Computed values

RbCsSc2S4 (P-6m2)
functional: RPA@r²SCAN
energy of formation: -2.07 eV/atom

TaWCN (P-6m2)
functional: HSE06
remark: doubtful: it includes the strain energy of another functional's geometry
energy of formation: -0.58 eV/atom

Y2PdCd (P4/mmm)
functional: LDA
energy of formation: -0.65 eV/atom

YNiAl2 (Cmcm)
functional: PET-OMat-S (machine-learned potential)
energy of formation: -0.65 eV/atom

Mo2AsP (Pmc2_1)
functional: PET-OMAD-S (machine-learned potential)
energy of formation: -0.45 eV/atom

Ta2Nb2CN (Pm)
functional: HSE06
remark: doubtful: it includes the strain energy of another functional's geometry
energy of formation: -0.85 eV/atom

SnGe5Pb2 (Cmm2)
functional: PBEsol
energy of formation: 0.19 eV/atom

K2GeSnBi2 (P3m1)
functional: PBEsol
energy of formation: -0.21 eV/atom

Ca2Au3Ga (Pmm2)
functional: optB86b-vdW
remark: doubtful: it includes the strain energy of another functional's geometry
energy of formation: -0.73 eV/atom

LuPd2Ge2 (I4/mmm)
functional: PBEsol
energy of formation: -0.76 eV/atom

Rb2InScS4 (P2/m)
functional: RPA@r²SCAN
energy of formation: -1.61 eV/atom

NbTiN (P31m)
functional: HSE06
remark: doubtful: it includes the strain energy of another functional's geometry
energy of formation: -1.26 eV/atom

Ga2Al3As5 (R3m)
functional: SG4
energy of formation: -0.32 eV/atom

BaSrZnGe (Amm2)
functional: r²SCAN+D3(BJ)-ATM+SOC
energy of formation: -0.47 eV/atom

As4Se3 (tetraarsenic triselenide) (R-3m)
functional: r²SCAN+D4
energy of formation: -0.06 eV/atom

Sr2P2O7 (strontium diphosphate) (C2/m)
functional: r²SCAN
energy of formation: -2.96 eV/atom

Hg2I4BrCl (P1)
functional: LDA
remark: doubtful: it includes the strain energy of another functional's geometry
energy of formation: -0.56 eV/atom

WNbSiN (Pmm2)
functional: r²SCAN
energy of formation: -0.27 eV/atom

BaCu2InS4 (I-42m)
functional: MS-PBEl
remark: doubtful: it includes the strain energy of another functional's geometry
energy of formation: -0.72 eV/atom

HfTiNi2W2 (Imm2)
functional: HSE06
energy of formation: 0.03 eV/atom

ZrSnPt6 (Fm-3m)
functional: LDA
energy of formation: -0.70 eV/atom

HfTiSi (P-62m)
functional: PBEsol
energy of formation: -0.81 eV/atom

MgHgZn2Te4 (R3m)
functional: PET-OMat-S (machine-learned potential)
energy of formation: -0.48 eV/atom

Ba2B2S5 (P1)
functional: r²SCAN
energy of formation: -1.43 eV/atom

Cd4Be2STe5 (P3m1)
functional: HSE06
remark: doubtful: it includes the strain energy of another functional's geometry
energy of formation: -0.45 eV/atom

K2TlTaSe4 (I-42m)
functional: MACE-MPA-0+D3(BJ) (machine-learned potential)
energy of formation: -0.96 eV/atom

K3H2F (P-3m1)
functional: PBEsol+D3(BJ)
remark: doubtful: it includes the strain energy of another functional's geometry
energy of formation: -1.12 eV/atom

PdCuO2 (R-3m)
functional: HSE06
remark: doubtful: the run may have ended in a false, metastable or unconverged electronic or spin state
energy of formation: -0.17 eV/atom

Y4AsSb3 (Cmmm)
functional: LAK
remark: doubtful: it includes the strain energy of another functional's geometry
energy of formation: -1.28 eV/atom

MgB2SiO6 (R-3)
functional: MACE-MPA-0 (machine-learned potential)
energy of formation: -2.72 eV/atom

GaAl2BSb4 (R3m)
functional: PET-OMat-S (machine-learned potential)
energy of formation: 0.11 eV/atom

Pd2AuZn6 (P-62m)
functional: vdW-DF3-opt2
energy of formation: -0.28 eV/atom